Computed values

Q: What does r2SCAN+rVV10 give for tetragonal (P42/nmc) HfO2 with La on 9.38% of the cation sites and V on 9.38% of the cation sites (stress-free, one quasi-random Hf26La3V3O64 cell) (remark: not checked against measurements; the tetragonal cell is distorted, and is tetragonal only on average)?
A: The Hill average of the bulk modulus, K_H is 167 GPa and the G_H is 40 GPa.

Task: estimate the r2SCAN meta-GGA result for polar orthorhombic (Pca21) Hf0.5Zr0.5O2 with K on 6.25% of the cation sites and compensating vacancies on 4.69% of the O sites (stress-free, one quasi-random Hf15Zr15K2O61 cell) (remark: not checked against measurements; a more distorted form of the stress-free polar phase is lower).
Answer: Hill average of the bulk modulus, K_H 187 GPa and G_H 93 GPa

Q: What does r2SCAN+rVV10 give for Pca2₁ HfO2 with Al on 9.38% and V on 9.38% of the cation sites (stress-free, one quasi-random Hf26Al3V3O64 cell) (remark: not checked against measurements)?
A: The Hill average of the bulk modulus, K_H is 152 GPa and the G_H is 76 GPa.

Q: What does HSE06 hybrid DFT give for polar orthorhombic (Pca21) ZrO2 with La on 6.25% of the cation sites and Cl on 3.12% of the anion sites (stress-free, one quasi-random Zr30La2O62Cl2 cell) (remark: not checked against measurements)?
A: The Hill average of the bulk modulus, K_H is 178 GPa and the G_H is 95 GPa.

Task: estimate the r2SCAN meta-GGA result for Pca2₁ HfO2 with Al on 3.12% and P on 3.12% of the cation sites (stress-free, one quasi-random Hf30AlPO64 cell) (remark: not checked against measurements; a more distorted form of the stress-free polar phase is lower).
Answer: Hill average of the bulk modulus, K_H 187 GPa and G_H 96 GPa

Q: What does r2SCAN+rVV10 give for P21/c Hf0.5Zr0.5O2 with 12.5% of the cations replaced by La and 6.25% by Mo (stress-free, one quasi-random Hf13Zr13La4Mo2O64 cell) (remark: not checked against measurements; the monoclinic phase is strongly distorted)?
A: The Hill average of the bulk modulus, K_H is 146 GPa and the G_H is 62 GPa.

Task: estimate the r2SCAN meta-GGA result for polar orthorhombic (Pca21) HfO2 with Tm on 6.25% of the cation sites and compensating vacancies on 1.56% of the O sites (stress-free, one quasi-random Hf30Tm2O63 cell) (remark: not checked against measurements).
Answer: Hill average of the bulk modulus, K_H 215 GPa and G_H 109 GPa

Q: What does r2SCAN+rVV10 give for monoclinic (P21/c) HfO2 with Mg on 3.12% of the cation sites and Ta on 6.25% of the cation sites (stress-free, one quasi-random Hf29Ta2MgO64 cell) (remark: not checked against measurements)?
A: The Hill average of the bulk modulus, K_H is 188 GPa and the G_H is 102 GPa.